| Crystal | Symmetry | System | Method | Remark | Result |
|---|---|---|---|---|---|
| HI adsorbed on bare α-Al2O3(0001) | - | coverage 0.73 per nm², reacted: split into I (on Al) and H (on O), 1 I-H bond opened | rev-vdW-DF2//r²SCAN+rVV10 | not checked against measurements; other products may be lower | reactive adsorption energy from the gas (negative if exothermic) -1.96 eV |
| CCN adsorbate on Rh(111) | - | - | RPBE//rev-vdW-DF2 | the same calculation in rev-vdW-DF2 missed its lab check | formation energy (against CH4(g), NH3(g) and H2(g)) 4.28 eV |
| missing oxygen atom in amorphous In-Ga oxide with an In-to-Ga atomic ratio of 1:5 | - | mean over sites, EF = Ec, versus ½O2 | r2SCAN | a learned potential made the glass; not checked against measurements | formation energy (charge +2) 3.97 eV; formation energy (charge 0) 4.04 eV |
| O–O-preserving pathway for Nb–N cleavage by H2O2(aq) in a NbO(OH)2-NHNbO(OH)2 cluster representing the oxidized surface of niobium nitride | - | 1 M etchant, 3 more waters treated explicitly, bond from the metal to the incoming group forms first | ωB97M-V/C-PCM//B3LYP-D4 | this method missed its lab check; no saddle was found, so a constrained structure stands in for it; in ωB97M-V/SMD it lies below a neighboring minimum, so is no barrier from that side; includes the metal's uptake of water; the metal may hold too few waters; forms with a further bridge, which can be much lower, were left out | Gibbs energy of the third transition state relative to the separated reactants (Nb-N breaks, 25 °C) -55.2 kJ/mol |
| adsorption system of H2O2 on hydroxylated ZrO2(-111) (monoclinic phase), 4.5 bridging OH nm^-2 | - | adsorbed as the whole molecule, 0.75 per square nanometre | r²SCAN+rVV10 | at best metastable, as a reacted form is lower in r2SCAN+rVV10; a bond of the surface opens | deformation energy of the surface 0.45 eV; deformation energy of the adsorbate 0.19 eV; interaction energy of the deformed adsorbate and surface -2.06 eV; nonlocal dispersion term of the adsorption energy -0.15 eV; zero-point energy change on adsorption 0.06 eV; highest harmonic wavenumber of the adsorbate 3346 cm-1 |
| wurtzite GaN | #186 | nitrogen–gallium divacancy (V_N–V_Ga), μ_tot(q = -1) = 1 μB, μ_tot(q = -2) = 0 μB | DD-r²SCAN | such values missed their lab check | relaxation energy (charge -1, from the geometry of charge -2) 0.60 eV; Huang Rhys factor (charge -1, from the geometry of charge -2) 14; effective phonon energy (charge -1, along the -1/-2 configuration coordinate) 37 meV; relaxation energy (charge -2, from the geometry of charge -1) 0.67 eV; Huang Rhys factor (charge -2, from the geometry of charge -1) 15; effective phonon energy (charge -2, along the -1/-2 configuration coordinate) 40 meV |
| bare Ir(111) | - | reaction ZnEt* → Zn* + Et* (further dissociation; following ZnEt2 → ZnEt* + Et*; the grafted Zn is bonded to three Ir of the surface), 1.02 nm² cell | r²SCAN+rVV10 | - | zero-point correction to the activation barrier -0.02 eV; zero-point correction to the reaction energy 0.00 eV |
| SiO2 (amorphous, free surface OH: 1.4 nm⁻²) | - | etch step (*O)3SiF + HF(g) → (*O)2SiF2 + *OH (HF breaking the Si-O back bond, with a neighbouring group of the surface as the proton's relay), Si center, neighbors before reaction F (1.58 Å), O (1.62 Å), O (1.64 Å) and O (1.66 Å), scission of the 1.62 Å bond, 1.45 nm² cell | HSE06-D3(BJ)//r²SCAN+rVV10 with a ωB97M-V cluster correction | r2SCAN+rVV10 missed its lab check on barriers; one patch of a glass that a learned potential made; one site of one small amorphous model; the surface is metastable, as it has a lower form | activation barrier (from the adsorbed state) 1.66 eV; transition-state energy (relative to the separated reactants) 1.28 eV; reverse barrier 2.49 eV |
| amorphous indium-gallium oxide (1:1 In:Ga) | - | O atom (of a hydroxyl; neighbours Ga at 1.89 Å (which has 4 O), In at 2.28 Å (6 O); H at 0.971 Å; 0.97 Å from the defect) at an O vacancy holding two H (charge +2; as one H on metal and a hydroxyl; the missing O was bonded to 1 In and 2 Ga; nearest metals Ga at 1.8 Å, Ga at 1.9 Å, In at 2.4 Å, Ga at 3.4 Å and In at 3.8 Å) | LAK on r²SCAN geometries | such values missed their lab check; a learned potential made the glass | quadrupole coupling C_Q of ¹⁷O -7.56 MHz; field-gradient asymmetry η 0.66 |
| gas-phase reaction MoHCp(CO)3 → MoHCp(CO)2 + CO | - | - | ωB97M-V//PBE0-D3(BJ) | this method missed its lab check; a ground state's spin is unsure | reaction enthalpy at 298 K 201.5 kJ/mol |
| amorphous InGaZnO4 | - | O atom (bonded to 1 In, 1 Ga and 1 Zn at 1.83 to 2.18 Å), defect-free, quenched sample 1 | r²SCAN with semicore states | such values missed their lab check; a learned potential made the glass | quadrupole coupling C_Q of ¹⁷O 2.79 MHz |
| neutral Mg atom interacting with a neutral Rb atom in vacuum | - | pair potential normalized to the Coulomb repulsion of the bare nuclei, lowest electronic state obtained | scalar-relativistic r²SCAN | not checked against measurements | screening function (1.8 Å apart) 0.00212; screening function (2 Å apart) 0.00145; screening function (2.2 Å apart) 0.00103; screening function (2.4 Å apart) 0.000740; screening function (2.6 Å apart) 0.000537; screening function (2.8 Å apart) 0.000349 |
| the reaction Ti(CH3CH(CH3)O)3N* + H* → Ti(CH3CH(CH3)O)2N* + CH3CH(CH3)OH* on N/Ti-terminated TiN(100) | - | - | optB88-vdW//rev-vdW-DF2 | this method puts whole depositions too far uphill | reaction energy (each species adsorbed separately) 1.09 eV |
| baddeleyite-type HfO2 | - | Hf-site Mn (Mn_Hf), lowest-energy configuration for each charge state | HSE06 | the supercell may bias an open shell's anisotropy; it may have changed its form; not checked against measurements | change in formation energy at -2% biaxial strain in the (001) plane (charge -1, Fermi level at the valence band top) -76 meV |
| gaseous Mn(O2CH)⁺ | - | sextet, cation of: (formato)manganese | ωB97X-D3(BJ) | - | zero-point energy 0.648 eV; lowest harmonic wavenumber 328 cm-1; highest harmonic wavenumber 3162 cm-1 |
| RhAl | Pm-3m | free-standing 0.57 nm diameter [111] nanowire, 10 atoms per repeat, as Al5Rh5 | r2SCAN | this method missed its lab check on elements' work functions; counted from a Fermi level inside its gap | work function 4.46 eV |
| product complex of the vapor-phase ligand redistribution NbBr5 + Al(CH3)3 → Nb(CH3)Br4 + Al(CH3)2Br | - | S = 0 | ωB97X-D3(BJ) | - | Nb-Br distance (bond that the reaction breaks) 2.75 Å; Nb-Br Mayer bond order (bond that the reaction breaks) 0.62; Al-C distance (bond that the reaction breaks) 5.05 Å; Al-C Mayer bond order (bond that the reaction breaks) 0.00; Nb-C distance (bond that the reaction forms) 2.13 Å; Nb-C Mayer bond order (bond that the reaction forms) 1.18 |
| Cl-loss channel forming WSCl⁻ in DEA to gaseous WSCl2 | - | - | r²SCAN-D4//ωB97X-D3(BJ) | not checked against measurements; a ground state's spin is unsure | thermochemical threshold energy at 0 K 2.95 eV |
| Al(CH3)Cl surface species on an Al3Ti(110) slab with aluminum termination | - | - | r²SCAN+rVV10//rev-vdW-DF2 | the same calculation in rev-vdW-DF2 missed its lab check | formation energy (against Al(s), CH4(g), HCl(g) and H2(g)) -1.72 eV |
| bare Mo(110) | - | MoCl5 adsorbed on a full inhibitor layer of diethyl sulfide (bound by Et2S → C2H5S* + C2H5*; 2.6 per nm²), 1.54 nm² cell | transition-state theory on rev-vdW-DF2//r²SCAN+rVV10 | not checked against measurements; the inhibitors move aside, over an unknown barrier; with estimated vibrations | Arrhenius activation energy of molecular desorption (400 °C) 4.18 eV; log10 of the rate constant of molecular desorption in s⁻¹ (250 °C) -22.2; log10 of the rate constant of molecular desorption in s⁻¹ (400 °C) -13.2; log10 of the rate constant of molecular desorption in s⁻¹ (550 °C) -7.5 |
| electron-induced heterolytic cleavage TaCl3Br2 → TaCl3Br⁺ + Br⁻ in the gas phase | - | - | ωB97M-V//ωB97X-D3(BJ) | not checked against measurements | thermochemical threshold energy at 0 K 6.69 eV |
| C dangling bond with three Si back bonds near the interface of SiO2 on 4H-SiC{0001} polar faces | - | 0.8 Å into the 4H-SiC from interface 2, the C face, (000-1), of 4H-SiC against SiO2, total charge 0, reaction: C-H → bare C + H in a nearby bond | RPBE | one path at one site in one model; the same calculation in HSE06 missed its lab check | forward barrier 3.38 eV; reverse barrier 0.25 eV; reaction energy (final less initial state) 3.13 eV |
| polar orthorhombic (Pca21) Hf0.5Zr0.5O2 with Ce on 12.5% of the cation sites | - | (111) film at +2% biaxial strain, one quasi-random Hf14Zr14Ce4O64 cell, single domain, axis 1 the long one and 3 along the polarization as counted from fluorite | r²SCAN+rVV10 | not checked against measurements | piezoelectric constant d33,f of a clamped film (along its normal) -1.43 pm/V |
| neutral Cu atom interacting with a neutral Mo atom in vacuum | - | putative electronic ground state | scalar-relativistic r²SCAN | - | energy of the next electron configuration found above the lowest (1.4 Å apart) 0.38 eV; energy of the next electron configuration found above the lowest (1.5 Å apart) 0.62 eV; energy of the next electron configuration found above the lowest (1.6 Å apart) 0.87 eV |